Hf3ZrTi2S4Se8 (P1) was studied in HSE06+D3(BJ) (remark: doubtful: the cell may not be fully relaxed), where its directional harmonic mean hole mass ⟨1/mh*⟩⁻¹ equals 0.279 m₀.
Within LDA, ordered GeSe0.25Te0.125S0.625 (Cm) (remark: doubtful: the gap is so narrow that the bands may be inverted) is found to have a directional harmonic mean hole mass ⟨1/mh*⟩⁻¹ of 0.210 m₀.
Within rVV10, an isolated sheet of Te2SeO7 (Pmn2_1) (2 layers) is found to have a directional harmonic mean hole mass ⟨1/mh*⟩⁻¹ of 1.516 m₀.
ordered In0.25Al0.5Ga0.25P0.5Sb0.5 (P1) was studied in MS2, where its directional harmonic mean hole mass ⟨1/mh*⟩⁻¹ equals 0.229 m₀.
Sr5SnSe6 (C2/m) was studied in LDA (remark: doubtful), where its directional harmonic mean hole mass ⟨1/mh*⟩⁻¹ equals 2.110 m₀.
Within LDA, a sheet of CaS2C2O6F6 (R-3) (1 layer) (remark: doubtful) is found to have a directional harmonic mean hole mass ⟨1/mh*⟩⁻¹ of 2.401 m₀.
half-Heusler HfRhAs was studied in GGA-PBEsol, where its directional harmonic mean hole mass ⟨1/mh*⟩⁻¹ equals 0.251 m₀, its modulus of rigidity (Hill average) equals 60.34 GPa, its modulus of elasticity (Hill average) equals 161.5 GPa, its C11 equals 227.0 GPa and its C12 equals 136.8 GPa.
Within rev-vdW-DF2, Sn2SiGeS4Se4 (P1) (remark: doubtful: the gap is so narrow that the bands may be inverted) is found to have a directional harmonic mean hole mass ⟨1/mh*⟩⁻¹ of 0.558 m₀.
Within r²SCAN, ordered In0.25Al0.75As0.5Sb0.5 (Cm) is found to have a directional harmonic mean hole mass ⟨1/mh*⟩⁻¹ of 0.219 m₀, a modulus of rigidity (Hill average) of 33.06 GPa, a modulus of elasticity (Hill average) of 83.78 GPa, a Poisson's ratio (Hill) of 0.267, a Vickers hardness (empirical model) of 4.992 GPa and a polycrystalline longitudinal elastic wave velocity vl of 4.827 km/s.
ordered Mg0.25Zn0.75Se0.75Te0.25 (R3m) was studied in rMS-RPBEl, where its directional harmonic mean hole mass ⟨1/mh*⟩⁻¹ equals 0.289 m₀.
Within r²SCAN+rVV10, an isolated sheet of ordered SnPtS0.5Se3.5 (Cm) (1 layer) is found to have a directional harmonic mean hole mass ⟨1/mh*⟩⁻¹ of 0.432 m₀.
Within GGA-PBEsol, BeZnGe2N4 (Ama2) is found to have a directional harmonic mean hole mass ⟨1/mh*⟩⁻¹ of 1.513 m₀.
An isolated sheet of ordered MoS0.5Te1.5 (Pmn2_1) (2 layers) was studied in mTASK (remark: doubtful), where its directional harmonic mean hole mass ⟨1/mh*⟩⁻¹ equals 1.173 m₀.
Within r²SCAN, a sheet of NbOBr2 (P-1) (1 layer) (remark: doubtful) is found to have a directional harmonic mean hole mass ⟨1/mh*⟩⁻¹ of 4.682 m₀.
Within r²SCAN+SOC, Cs3ClBr2 (P-3m1) (remark: doubtful) is found to have a directional harmonic mean hole mass ⟨1/mh*⟩⁻¹ of 2.278 m₀.
Within r²SCAN, CuCNSe (R3m) is found to have a directional harmonic mean hole mass ⟨1/mh*⟩⁻¹ of 0.531 m₀.